{"formula": "CaMg2N2", "sg": "P-3m1", "case": "start: r²SCAN, carriers: holes", "xc": "G₀W₀@r2SCAN, with spin-orbit coupling where it matters, at 300 K", "density-of-states mass of the holes by G0W0 [mₑ]": 1.81}